Task: estimate the PBE result for Hf5CN4 (space group R-3m).
Answer: N(E) within ~0.2 eV of EF 0.296 states/eV per atom

Task: estimate the optB88-vdW result for PtNi5 (space group P2/m) (remark: doubtful: it includes the strain energy of another functional's geometry).
Answer: formation energy per atom -0.01 eV/atom

Q: What does PBE give for Mn3Ni5 (space group Im-3m)?
A: The cell volume per atom is 12.0 Å³ per atom.

Q: What does PET-OMat-S+D3(BJ) (machine-learned potential) give for AgLiTa2O6 (space group Cmmm)?
A: The cell volume per atom is 11.9 Å³ per atom.

Q: What does LDA give for Hf3TaTi2N6 (space group C2/m) (remark: doubtful: it includes the strain energy of another functional's geometry)?
A: The formation energy per atom is -1.98 eV/atom.

Q: What does PBEsol give for rock-salt VC?
A: The N(E) within ~0.2 eV of EF is 0.545 states/eV per atom, the Fermi velocity averaged over the Fermi surface is 4.807 10⁵ m/s, the G_VRH is 232.5 GPa, the Hill-averaged Young's modulus is 564.8 GPa, the single-crystal elastic constant C11 is 709.4 GPa and the single-crystal elastic constant C12 is 139.7 GPa.
Measurements on VC (Fm-3m) find a shear modulus of 159 GPa and a Young's modulus of 422 GPa.

Q: What does PBE give for Ru2Cu (space group I4/mcm)?
A: The cell volume per atom is 13.5 Å³ per atom.

Q: What does r2SCAN+D3(BJ) give for ordered Hf0.5Zr0.5S2 (space group P3m1)?
A: The cell volume per atom is 22.7 Å³ per atom.

Q: What does revPBE give for wurtzite Si0.5Ge0.5 (remark: doubtful: it includes the strain energy of another functional's geometry)?
A: The ΔE relative to Cm is 21.45 meV per atom.

Q: What does r2SCAN give for ordered WGe0.5Si1.5 (space group I41md) (under uniaxial strain of +2% in the [001] direction)?
A: The N(E) within ~0.4 eV of EF is 0.142 states/eV per atom, the E(ε) − E(0) is 7.996 meV per atom and the axial stress under uniaxial loading (tensile positive) is 9.022 GPa.

Q: What does PBEsol give for Ga2AlP3 (space group Cmc21) (Cmc21 order with 56% unlike pairs)?
A: The formation energy per atom is -0.45 eV/atom.

Q: What does PBEsol give for DyCeFe2Si2 (space group P4mm)?
A: The N(E) within ~0.2 eV of EF is 1.757 states/eV per atom, the spin polarization ratio near the Fermi energy is -58.87 % and the largest local spin magnetic moment μ_spin is 4.697 μ_B.

Q: What does r2SCAN give for MgCN2 (space group R-3m)?
A: The cell volume per atom is 10.8 Å³ per atom.

Task: estimate the PBEsol result for NbWMo2 (space group Fm-3m).
Answer: formation energy per atom -0.11 eV/atom

Q: What does optB88-vdW give for InAlC (space group F-43m)?
A: The cell volume per atom is 16.9 Å³ per atom.

Task: estimate the MACE-MPA-0 (machine-learned potential) result for In2GaPAs2 (space group Cm) (under uniaxial strain of +0.5% in the [001] direction).
Answer: E(ε) − E(0) 0.152 meV per atom and axial stress under uniaxial loading (tensile positive) 0.361 GPa

Task: estimate the GW (G₀W₀@PBE) result for wurtzite AlP (space group P63mc) (under biaxial strain of -1% in the (0001) plane).
Answer: calculated bandgap 2.80 eV
Experiment gives unstrained AlP (zincblende, F-43m) a band gap of 2.42 eV (300 K, indirect).

Task: estimate the Stillinger-Weber (force field) result for Zn5HgS6 (space group P3m1) (remark: without LO-TO splitting).
Answer: maximum zone-center phonon frequency (no LO-TO splitting) 465 cm^-1

Q: What does PBEsol give for anti-ThCr2Si2-type La2BiO2 (remark: doubtful)?
A: The N(E) within ~0.2 eV of EF is 0.155 states/eV per atom.

Task: estimate the optB88-vdW result for TiS2 (space group P-3m1) (keeping the ZrS2 lattice).
Answer: frequency of the lowest Γ-point optical mode (negative values denote imaginary frequencies) -91.08 cm^-1

Task: estimate the LDA result for ordered CaHf0.5Zr0.5O3 (space group Fm-3m) (under 3 GPa pressure).
Answer: cell volume per atom 13.1 Å³ per atom

Task: estimate the PET-MAD-S 1.6+D3(BJ) (machine-learned potential) result for Ga4PBi2Sb (space group I-42m).
Answer: cell volume per atom 27.4 Å³ per atom

Q: What does PBEsol give for ordered Ga0.5Al0.5P (space group Cm)?
A: The cell volume per atom is 20.3 Å³ per atom.

Task: estimate the MACE-MPA-0+D3(BJ) (machine-learned potential) result for BiInTa2Se8 (space group P2).
Answer: formation energy per atom -0.57 eV/atom